DFT results

an Mo self-adatom at a close-packed step on Mo(110), Co impurities filling alternate edge positions was studied in RPBE (remark: the same calculation in r2SCAN+rVV10 missed its lab check on barriers; the added element's arrangement is assumed), where its step-edge crossing barrier for a downward hop, referenced to the adatom at the upper edge equals 0.915 eV and its Schwoebel barrier for hopping over the step edge (descent saddle less terrace saddle) equals 0.781 eV.

Within r2SCAN + transition-state theory, interstitial H in amorphous InGaZnO4 of low density (5.53 g/cm³) (168-atom sample no. 2) (remark: a learned potential made the glass; the activation energy is too high, to judge by measurements) is found to have a log10 of the diffusion pre-exponential factor D_0 in cm²/s, charge state +1, 100 to 400 °C of -2.5.

Within PBE0-D3(BJ)//ωB97X-D3(BJ), the gas-phase ion-pair formation e⁻ + MnCp(CO)(PF3) → Mn(CO)(PF3)⁺ + Cp⁻ + e⁻ (remark: not checked against measurements; a ground state's spin is unsure) is found to have a thermodynamic threshold energy at 0 K of 8.30 eV.

An O atom (of a hydroxyl; neighbours Ga at 1.88 Å (which has 5 O), Zn at 2.02 Å (4 O); H at 0.994 Å; 0.99 Å from the defect) at interstitial H (charge +1; as a hydroxyl; nearest metals Zn at 2.2 Å, Ga at 2.3 Å, Zn at 2.4 Å, Zn at 2.6 Å and Ga at 2.6 Å) in amorphous GaZnO_x (Ga/Zn = 1/1) (broadening of 1 eV, energy axis shifted so the ZnO peak matches experiment) was studied in r2SCAN with half a core hole (remark: not checked against measurements; a learned potential made the glass), where its peak photoabsorption cross section in the single-peaked O K-edge spectrum equals 1.48 Mb.

Within RPBE, Al on Ge's site next to As on Ge's site in diamond-cubic Ge in Fd-3m (at the measured lattice, charge 0, C3v symmetry) is found to have a ⟨d(Al–Ge)⟩ (defect Al, 3 neighbors, 64-site cell, 1 k-point) of 2.434 Å.

Within r2SCAN+rVV10//rev-vdW-DF2, solid Cr(C10H21O)3O (C10H21O has SMILES CC(C)(C)C(C)([O-])C(C)(C)C) (C2/c molecular crystal with 4 formula units in the primitive unit cell) (remark: the same calculation in rev-vdW-DF2 missed its lab check on differences between like compounds) is found to have an energy of sublimation in the static-lattice approximation of 166.4 kJ/mol and an estimated sublimation enthalpy ΔH_sub at 298 K (static ΔE_sub − 2RT) of 161.5 kJ/mol.

the gas-phase reaction Hf(CH3)2Cp2 + Si(NH2)4 → Hf(CH3)2(NH2)Cp + Si(NH2)3(cyclo[CHCHCHCHCH]) (second reactant: a molecular model of an amino group; surface modeled: silicon nitride) was studied in r2SCAN-D4//ωB97X-D3(BJ) (remark: not checked against measurements), where its ΔH_rxn at 298 K equals 131.1 kJ/mol.

the reaction Ru(CH2CHCHCH2)(PhEt)* → Ru(CH2CHCHCH2)* + PhEt* on Ru(10-15) precovered with 1.2 PhEt per nm² (1.69 nm² cell, PhEt: ethylbenzene) was studied in RPBE//rev-vdW-DF2 (remark: the barrier may be too high, as the path starts above the reactants' lowest state; the saddle has no imaginary mode on a rigid slab; the clean surface's value is doubtful), where its change in transition-state energy from the clean surface, with both energies relative to the gas equals 0.89 eV.

Within r²SCAN, Zr_i migration in Ta4N5 in I4/m, #87 is found to have a Q_Bader(Zr), lowest-energy state of 2.17 e, a m_Zr, lowest-energy state of 0 μB, a relaxation volume in the lowest-energy state of 11.0 Å^3 and a shortest Zr-N distance in the lowest-energy state of 2.17 Å.

A Zn atom occupying a Si lattice site in 3C-SiC in F-43m, #216 (3C polytype, charge +1, spin 3/2, about Td symmetry, nucleus: Si with 4 C at 1.88 to 1.89 Å, 3.59 Å from the atom with the most spin, mean of 6 alike) was studied in DD-PBE0 on HSE06 geometries, where its net spin within the atom's Voronoi cell equals 0.000 electrons.

The etch step (*O)2Si(OH)2 + HF(g) + HF(g) → (*O)2SiF(OH) + HF(g) + H2O(g) (HF replacing OH, with a second HF as the proton's relay) on a-SiO2 with 4.1 OH/nm² (site with one Si atom initially bonded to four O atoms (1.60, 1.63, 1.64, 1.64 Å), 1.45 nm² surface cell) was studied in HSE06-D3(BJ)//r2SCAN+rVV10 (remark: not checked against measurements; one patch of a glass that a learned potential made; one site of one small amorphous model; the surface is metastable, as it has a lower form), where its co-adsorption energy of both molecules before reaction (negative if bound) equals -1.22 eV, its reaction energy at infinite separation of both reactants and products equals -0.11 eV, its ΔE_rxn (separated reactants → separated products, most favourable site found) equals -0.27 eV, its energy change from the separated reactants to the products as adsorbed, desorption not included equals -0.94 eV and its desorption energy of the two gaseous products together equals 0.83 eV.

Within harmonic transition-state theory on r2SCAN+rVV10//rev-vdW-DF2, the reaction TaH2(NH3)Cp2* → TaH(NH3)Cp2* + H* on N-terminated ε-TaN(10-11) (remark: the same calculation in rev-vdW-DF2 missed its lab check on barriers; an adsorbate's ring lies on the surface, and has nearly left its metal) is found to have a 200 °C forward rate constant, log10(k/s⁻¹) of 7.2, a 300 °C forward rate constant, log10(k/s⁻¹) of 8.2, a 400 °C forward rate constant, log10(k/s⁻¹) of 9.0 and a log10(k_rev/s⁻¹) at 300 °C, per site at unit coverages of 2.9.